DFT results

Task: estimate the DFT-HSE06 result for an As interstitial (As_i) in zinc-blende gallium(III) arsenide [F-43m] (charge 0, spin 1/2, about Cs symmetry, nucleus: As with 4 Ga at 2.43 to 2.48 Å, 4.63 Å from the atom with the most spin, mean of 2 alike) (remark: the sign means little, as η is near 1).
Answer: ⁷⁵As NQCC 8.21 MHz and asymmetry parameter of the electric-field-gradient (EFG) tensor 0.94